Compound & Space group & System & Functional & Remark & ΔQ in the one-dimensional configuration coordinate diagram (+4/+3) [amu^½ Å] & Largest atom displacement on changing charge state, +4/+3 [angstrom] \\
\hline
alpha-alumina & R$\bar{3}$c & Ta interstitial defect (Ta$_{i}$), M$_{tot}$ = 1 μ_B at q = +4, M$_{tot}$ = 0 μ_B at q = +3 & DD-r2SCAN & the same atoms are lower as another defect; an unsure charge correction & 4.55 & 0.80 \\